Calculated properties

When Al4Ga3ZnCa2 (P-4m2, no. 115) is calculated with PET-OMAD-S (machine-learned potential), the c44 is 17.01 GPa, the ν_VRH is 0.336, the longitudinal wave speed cL in a polycrystal is 4.695 km s⁻¹, the shear sound speed (polycrystalline) is 2.335 km s⁻¹ and the Debye temperature from elastic wave velocities is 290.1 K. We ran PET-OMAD-S (machine-learned potential) on GaAg2Ti3 (P4/mmm, no. 123) and found that its c44 is 71.01 GPa, its ν_VRH is 0.343, its longitudinal wave speed cL in a polycrystal is 4.802 km s⁻¹, its shear sound speed (polycrystalline) is 2.350 km s⁻¹ and its Debye temperature from elastic wave velocities is 312.9 K. When HgCs2Rb2P2 (R-3m, no. 166) is calculated with PET-MAD-S 1.6+D3(BJ) (machine-learned potential), the c44 is 6.24 GPa, the ν_VRH is 0.282, the longitudinal wave speed cL in a polycrystal is 2.517 km s⁻¹, the shear sound speed (polycrystalline) is 1.386 km s⁻¹ and the Debye temperature from elastic wave velocities is 133.1 K. We ran MACE-MPA-0 (machine-learned potential) on Sn3Tl3Sr2BaH3 (R3, no. 146) and found that its c44 is 20.85 GPa, its ν_VRH is 0.250, its longitudinal wave speed cL in a polycrystal is 2.723 km s⁻¹, its shear sound speed (polycrystalline) is 1.571 km s⁻¹ and its Debye temperature from elastic wave velocities is 175.3 K. When CuKS (P63/mmc, no. 194) is calculated with MACE-MPA-0 (machine-learned potential), the c44 is 15.21 GPa, the ν_VRH is 0.245, the longitudinal wave speed cL in a polycrystal is 4.465 km s⁻¹, the shear sound speed (polycrystalline) is 2.596 km s⁻¹ and the Debye temperature from elastic wave velocities is 303.9 K. When In2Ga4PSb5 (P3m1) is calculated with PBEsol, the c44 is 22.21 GPa, the ν_VRH is 0.269, the Vickers hardness HV from an empirical formula is 4.216 GPa, the longitudinal wave speed cL in a polycrystal is 4.014 km s⁻¹, the shear sound speed (polycrystalline) is 2.256 km s⁻¹ and the Debye temperature from elastic wave velocities is 243.4 K. We ran PET-OMat-S (machine-learned potential) on AgZn2B (R3m, no. 160) and found that its c44 is 31.90 GPa, its ν_VRH is 0.406, its longitudinal wave speed cL in a polycrystal is 3.914 km s⁻¹, its shear sound speed (polycrystalline) is 1.559 km s⁻¹ and its Debye temperature from elastic wave velocities is 219.5 K. When Cr2NbC2 (R-3m, no. 166) is calculated with MACE-MPA-0 (machine-learned potential), the c44 is 61.61 GPa, the ν_VRH is 0.315, the longitudinal wave speed cL in a polycrystal is 7.332 km s⁻¹, the shear sound speed (polycrystalline) is 3.812 km s⁻¹ and the Debye temperature from elastic wave velocities is 580.3 K. When Ir2MoTiY (I-4m2, no. 119) is calculated with PET-OMat-S (machine-learned potential), the c44 is 40.45 GPa, the ν_VRH is 0.368, the longitudinal wave speed cL in a polycrystal is 4.560 km s⁻¹, the shear sound speed (polycrystalline) is 2.083 km s⁻¹ and the Debye temperature from elastic wave velocities is 259.9 K. When RbYSeTe (R3m) is calculated with PET-MAD-S 1.6 (machine-learned potential), the c44 is 16.78 GPa, the ν_VRH is 0.230, the longitudinal wave speed cL in a polycrystal is 3.135 km s⁻¹, the shear sound speed (polycrystalline) is 1.856 km s⁻¹ and the Debye temperature from elastic wave velocities is 189.0 K. We ran SevenNet-l3i5 (machine-learned potential) on FeNi2ZnN (P4/mmm) and found that its c44 is 36.91 GPa, its ν_VRH is 0.357, its longitudinal wave speed cL in a polycrystal is 6.010 km s⁻¹, its shear sound speed (polycrystalline) is 2.830 km s⁻¹ and its Debye temperature from elastic wave velocities is 432.4 K. When Ga6PtCa (P4/mmm, no. 123) is calculated with MACE-MPA-0 (machine-learned potential), the c44 is 28.17 GPa, the ν_VRH is 0.324, the longitudinal wave speed cL in a polycrystal is 3.744 km s⁻¹, the shear sound speed (polycrystalline) is 1.911 km s⁻¹ and the Debye temperature from elastic wave velocities is 236.1 K.